r2SCAN+rVV10 gives the reaction Hf(NMe2)4 → C8H23HfN4* + H* (by C-H scission; Hf(NMe2)4 = tetrakis(dimethylamido)hafnium) at a full inhibitor layer of 3-hexyne (bound by hexyne → C6H9* + ½ H2; 3.4 per nm²) on pristine W(110) (1.48 nm² cell) (remark: an unconfirmed saddle) a Bader partial charge on the reacting W atom in the transition-state structure of 0.12 e, a Bader partial charge on the reacting C atom in the transition-state structure of 0.58 e and a Bader partial charge on the reacting H atom in the transition-state structure of -0.31 e.